First-principles data

With RPBE//r²SCAN+rVV10, we obtain for the reaction Cl(g) → Cl(surface) on initially clean NiSi(010) (Pnma setting, b the shortest axis) after adsorption of 0.9 Cl/nm² (1.13 nm² supercell) (remark: not checked against measurements; the starting surface has a lower form) a mean energy change of the reaction on going from zero to this coverage of -3.36 eV.